DFT results

Task: estimate the transition-state theory on ωB97M-V//r²SCAN+rVV10 result for H2 adsorbed on a full inhibitor layer of (dimethylamino)trimethylsilane (bound by SiMe3(NMe2) + H* → SiC3H9* + C2H7N; 2.5 per nm²) on a-HfO2 with an OH site density of 6.7 sites/nm² (1.19 nm² periodic slab model) (remark: r2SCAN+rVV10 missed its lab check on layers' densities and losses; one patch of a glass that a learned potential made).
Answer: Arrhenius activation energy of molecular desorption at 250 °C 0.05 eV, log10(k_des/s⁻¹) for molecular desorption at 150 °C 12.7, log10(k_des/s⁻¹) for molecular desorption at 250 °C 12.8, log10(k_des/s⁻¹) for molecular desorption at 350 °C 12.9 and log10(k_des/s⁻¹) for molecular desorption at 450 °C 12.9

Task: estimate the transition-state theory with Eckart tunneling on PW6B95-D3(BJ)//ωB97X-D3(BJ) result for the gas-phase abstraction SiH(CH3)3 + H → Si(CH3)3 + H2 (remark: a lower saddle may exist).
Answer: base-10 logarithm of the limiting high-pressure rate constant k∞ in cm³ molecule⁻¹ s⁻¹ at 100 °C -10.8, base-10 logarithm of the limiting high-pressure rate constant k∞ in cm³ molecule⁻¹ s⁻¹ at 200 °C -10.7, base-10 logarithm of the limiting high-pressure rate constant k∞ in cm³ molecule⁻¹ s⁻¹ at 300 °C -10.6 and base-10 logarithm of the limiting high-pressure rate constant k∞ in cm³ molecule⁻¹ s⁻¹ at 400 °C -10.5

Task: estimate the ωB97M-V//r²SCAN+rVV10 result for the etch reaction MgO(s) + 2 HCl(g) + PMe3(g) → MgCl2(PMe3)(g) + H2O(g) of MgO(s) [Fm-3m] (remark: only r2SCAN+rVV10 has a lab check's verdict).
Answer: overall reaction energy per atom removed 0.37 eV

Q: What does HSE06 give for a C-on-N substitution complexed with H at an interstitial site in wurtzite AlN (charge +1, spin 1/2, about Cs symmetry, nucleus: N with 4 Al at 1.85 to 1.92 Å, 3.09 Å from the atom with the most spin, mean of 2 alike)?
A: The l = 1 component of the spin population in the atom's PAW sphere is 0.033 electrons.

Task: estimate the r²SCAN-D4//ωB97X-D3(BJ) result for gaseous FeCp(CO)2 (name: dicarbonyl(cyclopentadienyl)iron) (remark: not checked against measurements; the double hybrid and the other functionals disagree).
Answer: EA_vert 0.92 eV, adiabatic electron affinity (AEA) 1.40 eV and VDE of the anion 1.54 eV

Task: estimate the r²SCAN result for an In atom (bonded to 5 O; 3.57 Å from the defect) at an O vacancy holding one H (charge +1; as H on metal; the missing O was bonded to 2 In, 1 Ga and 1 Zn; nearest metals Zn at 2.0 Å, In at 2.1 Å, Ga at 2.3 Å, In at 2.5 Å and Zn at 3.2 Å) in a-In–Ga–Zn–O with cation ratio In:Ga:Zn = 3:1:2 (remark: such values missed their lab check, which had only other elements; a learned potential made the glass).
Answer: ¹¹⁵In nuclear quadrupole coupling constant (C_Q) -235 MHz and quadrupole asymmetry parameter η 0.37

Task: estimate the harmonic transition-state theory on rev-vdW-DF2 result for N loss from TiNF3* to give TiF3* and N* on N/Ti-terminated TiN(100) (remark: this method missed its lab check on barriers; the saddle has no imaginary mode on a rigid slab).
Answer: log₁₀ of the forward rate constant kf (s⁻¹) at 200 °C -13.6, log₁₀ of the forward rate constant kf (s⁻¹) at 300 °C -8.7, log₁₀ of the forward rate constant kf (s⁻¹) at 400 °C -5.3 and log₁₀(k_−1/s⁻¹), reverse step, per site with θ = 1 for each reacting adsorbate, T = 300 °C 13.1

Task: estimate the LDA on r²SCAN+rVV10 geometries result for a free-standing (001) film of 6 cation layers cut from tetragonal (P42/nmc) ZrO2 (indexed on a 3.6 × 3.6 × 5.2 Å cell, in-plane lattice relaxed, with areas as cut, bare) (remark: not checked against measurements; the film left that phase as it relaxed, and what it became depends on the search).
Answer: slab energy in excess of the bulk crystal divided by the total area of both surfaces 1.230 J/m2, energy measured from that of the bulk P21/c monoclinic structure 385.5 meV per cation and size of the vacuum-level shift from one face to the other 0.00 eV

Q: What does ωB97M-V//ωB97X-D3(BJ) give for the gas-phase abstraction HfCl4 + SiH3 → HfCl3 + SiH3Cl?
A: The Eckart tunneling coefficient of the highest-lying transition state at 100 °C is 1, the Eckart tunneling coefficient of the highest-lying transition state at 200 °C is 1, the Eckart tunneling coefficient of the highest-lying transition state at 300 °C is 1 and the Eckart tunneling coefficient of the highest-lying transition state at 400 °C is 1.

Task: estimate the ωB97M-V//ωB97X-D3(BJ) result for the gas-phase ion-pair dissociation e⁻ + MoFCl4 → MoCl4⁺ + F⁻ + e⁻ (remark: not checked against measurements).
Answer: 0 K thermochemical threshold energy 8.84 eV

Task: estimate the HSE06-D3//r²SCAN+rVV10 result for Co(acac)2 on the hydroxylated α-Al2O3(0001) surface with 15.3 bridging OH per square nanometre (adsorbed as the whole molecule, 0.73 per square nanometre) (remark: not checked against measurements).
Answer: E_ads (negative for stable adsorption) -1.98 eV

Task: estimate the TASK result for a vacant O site near the amorphous HfO2/monolayer WS2 interface (z = 1.1 Å into a-HfO2 (z = 0 at interface 1), bonding neighbors: 2 Hf) (remark: one site in one model; shallow levels aren't counted; the defect moves or rebonds away from this site; a lower structure may be missing).
Answer: stable net charge for a Fermi energy anywhere between the band edges of the WS2 monolayer 2 e

Task: estimate the rev-vdW-DF2//r²SCAN+rVV10 result for the removal of one surface atom as SiH(g) on Si0.5Ge0.5(100)-(2×1) with one H per dimer atom (in-plane supercell area: 1.23 nm2) (remark: not checked against measurements; an upper bound; one random arrangement of the alloy).
Answer: E_rem, lowest value among the sites found, any ligands sourced from the surface 5.72 eV

Task: estimate the r²SCAN result for a Ga atom (bonded to 5 O; 3.06 Å from the defect) at interstitial H (charge +1; as a hydroxyl; nearest metals Ga at 2.3 Å, Ga at 2.4 Å, Ga at 2.5 Å, Ga at 2.7 Å and Ga at 3.1 Å) in non-crystalline Ga2O3 (remark: not checked against measurements; a learned potential made the glass; without the cell's charged background, about 0.2 eV higher per unit of positive charge; with the core hole its sign may differ).
Answer: ΔEB(Ga 1s, initial state) with respect to the pristine-film Ga average 0.21 eV and ΔEB(Ga 1s, initial state) with respect to the same site in the defect-free cell 0.22 eV

Task: estimate the r²SCAN result for cleavage on the (100) plane of PtAl2 [Fm-3m] (fluorite-type structure, with a stepped cut in a cell of 4.17 × 8.34 Å) (remark: not checked against measurements).
Answer: ideal work of separation to form two relaxed surfaces in the most favorable configuration found with r2SCAN 3.48 J/m2

Task: estimate the r²SCAN ΔSCF on r²SCAN+rVV10 geometries result for a surface O atom (bonded to Si, and to Hf of the adsorbate; 0.4 Å below the adsorbate-free surface's top heavy atom) beside the adsorbed product of the step O-H* + Hf(NEtMe)4 → O-Hf(NEtMe)3* + HNEtMe on α-cristobalite SiO2(101) surface with 4.9 single silanol groups per nm² (surface concentration Γ = 0.61 nm⁻²) (remark: its lab check passed, but had no case like this; the product may have lower forms).
Answer: O 1s core-level binding energy (CLBE, from the surface's pre-adsorption vacuum level, aligned to one measured peak) 536.33 eV, oxygen 1s core-electron binding energy shift (ΔCEBE) from the same level in the substrate -1.64 eV, initial-state O 1s chemical shift referenced to the substrate signal -0.95 eV and final-state (screening) contribution to the O 1s binding energy shift from the substrate line -0.69 eV